Computed values

rev-vdW-DF2//r²SCAN+rVV10 run on amorphous HfO2 with 6.7 OH per 100 Å² of surface, reaction O-H* + HfCp(OMe)3 → O-Hf(C5H5)(OMe)2* + MeOH (HfCp(OMe)3 = (cyclopentadienyl)trimethoxohafnium) at a full inhibitor layer of acetic acid (bound by AcOH + OH* → C2H3O2* + H2O; 6.7 per nm²), less one molecule per cell,, 1.19 nm² cell (remark: not checked against measurements; a spectator ligand has slipped on or left its metal; an unconfirmed saddle; one patch of a glass that a learned potential made; other bonds change too) finished: TS energy relative to separated reactants = 0.23 eV, activation barrier relative to the adsorbed state = 0.87 eV, transition-state energy difference between the inhibited and uninhibited surfaces (inhibited − uninhibited, each at its best site) = 1.73 eV
transition-state theory on rev-vdW-DF2//r²SCAN+rVV10 run on bare TiN(100) surface, reaction Mo(cht)(CO)3 → C10H7MoO3* + H* (by C-H scission, on the surface's metal atoms; Mo(cht)(CO)3 = tricarbonyl(cycloheptatriene)molybdenum) at a full inhibitor layer of 3-hexyne (bound by hexyne → C6H9* + ½ H2; 2.8 per nm²), 1.78 nm² cell, gas at 10 Pa (remark: not checked against measurements; a product has no bond to the surface, and might desorb; with estimated vibrations) finished: lg(r_net / s⁻¹) per site, competing pathways excluded, T = 150 °C = -26.8, lg(r_net / s⁻¹) per site, competing pathways excluded, T = 250 °C = -22.3, lg(r_net / s⁻¹) per site, competing pathways excluded, T = 350 °C = -19.2